Computed values

wurtzite AlN (space group P63mc), Hf on Al's site next to Li on Al's site, charge +1, spin 1, about Cs symmetry, nucleus: N with 4 Al at 1.87 to 1.90 Å, 2.91 Å from the atom with the most spin, mean of 2 alike by PBEsol on HSE06 geometries -> isotropic hyperfine parameter A<sub>iso</sub> of ¹⁴N 1.00 MHz, nitrogen-14 anisotropic hyperfine parameter (A∥ − a)/2 1.67 MHz, quadrupolar coupling constant C<sub>Q</sub> for nitrogen-14 0.26 MHz, ∫(ρ↑ − ρ↓) dV over the atom's Voronoi cell 0.063 electrons
GaN, point defect Rh<sub>Ga</sub>, charge -1, spin 3/2, about C3v symmetry, nucleus: N with 4 Ga at 1.95 to 1.96 Å, 3.24 Å from the atom with the most spin by HSE06 -> isotropic hyperfine parameter A<sub>iso</sub> of ¹⁴N 1.78 MHz, nitrogen-14 anisotropic hyperfine parameter (A∥ − a)/2 0.22 MHz, quadrupolar coupling constant C<sub>Q</sub> for nitrogen-14 0.03 MHz, ∫(ρ↑ − ρ↓) dV over the atom's Voronoi cell 0.015 electrons, spin-up minus spin-down s occupation in the atom's PAW sphere 0.002 electrons, p contribution to the site's PAW-sphere spin magnetisation 0.006 electrons
β-Si<sub>3</sub>N<sub>4</sub>, point defect Pd<sub>Si</sub>, charge -2, spin 1, about Cs symmetry, nucleus: N with 3 Si at 1.73 to 1.77 Å, 3.11 Å from the atom with the most spin by PBEsol on HSE06 geometries -> isotropic hyperfine parameter A<sub>iso</sub> of ¹⁴N 3.83 MHz, nitrogen-14 anisotropic hyperfine parameter (A∥ − a)/2 0.63 MHz, quadrupolar coupling constant C<sub>Q</sub> for nitrogen-14 -2.14 MHz, ∫(ρ↑ − ρ↓) dV over the atom's Voronoi cell 0.027 electrons
hexagonal BN, V<sub>B</sub>-C<sub>B</sub> associate, at the measured lattice, charge 0, spin 1, about Cs symmetry, nucleus: N with 2 B at 1.40 Å, with the most spin by PBEsol on HSE06 geometries (remark: not fully relaxed) -> isotropic hyperfine parameter A<sub>iso</sub> of ¹⁴N 36.3 MHz, nitrogen-14 anisotropic hyperfine parameter (A∥ − a)/2 17.5 MHz, quadrupolar coupling constant C<sub>Q</sub> for nitrogen-14 3.26 MHz, ∫(ρ↑ − ρ↓) dV over the atom's Voronoi cell 0.719 electrons
Si2N2O (space group Cmc21), Al on Si's site next to Al on Si's site, charge 0, spin 1, about C1 symmetry, nucleus: N with 1 Si at 1.73 Å and 2 Al at 1.86 to 1.87 Å, with the most spin by PBEsol on HSE06 geometries -> isotropic hyperfine parameter A<sub>iso</sub> of ¹⁴N 7.04 MHz, nitrogen-14 anisotropic hyperfine parameter (A∥ − a)/2 14.4 MHz, quadrupolar coupling constant C<sub>Q</sub> for nitrogen-14 3.93 MHz, ∫(ρ↑ − ρ↓) dV over the atom's Voronoi cell 0.646 electrons